- Sc8Fe2In3Ga3 in I4/mmm: DFT-r2SCAN (remark: doubtful: the cells may be in different spin or electronic states, so their differences needn't come from the stated change) ΔE_mix vs. P4/mmm Sc4FeGa3 and P4/mmm Sc4FeIn3 48.37 meV/atom